bcc Mo(110) / 9 atomic planes of O-terminated monoclinic MoO2(010) / bcc Mo(110) junction, bottom-to-top order, 12:3:12 commensurate interface supercell (surface cells per layer), max. strain 2.8%, layer-to-layer twist of close-packed rows 12°, then 12° by r2SCAN (remark: this method missed its lab check; an idealized interface; a layer is distorted or partly rebuilt; a lower structure may exist) → interfacial work of adhesion between MoO2 and the underlying Mo 3.12 J m⁻²
the bcc V(110) / fcc Ir(111) junction, listed from the bottom up, matched at 15:14 surface cells, strained by up to 1.8%, close-packed rows parallel by PBEsol (remark: the same calculation in r2SCAN missed its lab check; an idealized interface) → work of adhesion between lower vanadium and upper iridium 6.50 J m⁻²
the fcc Cu(111) / 7 atomic planes of N-terminated rock-salt TaN(111) / fcc Cu(111) junction, listed from the bottom up, matched at 13:9:13 surface cells, strained by up to 1.5%, each crystal's close-packed rows turned from the last one's by 14° then 14°, the two leads aligned by RPBE (remark: the same calculation in r2SCAN missed its lab check; an idealized interface; a layer is distorted or partly rebuilt; counted to the lower form of the bare face) → interfacial work of adhesion between TaN and the underlying Cu 0.74 J m⁻², Wa of the upper Cu/TaN interface 0.70 J m⁻²